With PBEsol, we obtain for CLaLi2Si2 (I4/mmm, #139) a calculated E_g of 0.00 eV.
Calculations on the Lu-Co-Ru-Ga compound Lu2CoRuGa2 (Pmc21, #26) with r2SCAN yield a calculated E_g of 0.00 eV.
With HSE06, we obtain for GeIn4Te4 (P-3m1, #164) a calculated E_g of 0.00 eV.
With HSE06, we obtain for AgCuSiSe3 (Cc) a calculated E_g of 1.38 eV.
With r2SCAN, we obtain for MgZrHgB3 (P-3m1) a calculated E_g of 0.00 eV.
Calculations on CsLi3Pt8Al16 (R-3m) with r2SCAN yield a calculated E_g of 0.00 eV.
With HSE06+D3, we obtain for AgBeCuSiTe4 (I-4, #82) a calculated E_g of 0.84 eV.
Calculations on the thallium arsenide TlAs (P-3m1, #164) with r2SCAN+rVV10 yield a calculated E_g of 0.00 eV.
Calculations on GeHg6S8 (P-42m, #111) with evGW0 yield a calculated E_g of 1.22 eV.
With HSE06, we obtain for BaGeO5Si (P212121, #19) a calculated E_g of 5.63 eV.
Calculations on AuB5Ca8N10 (P4/mmm, #123) with HSE06 yield a calculated E_g of 2.29 eV.
Calculations on MgGa2GeN4 (P-42m) with DD-RSH-CAM with spin-orbit coupling yield a calculated E_g of 3.59 eV.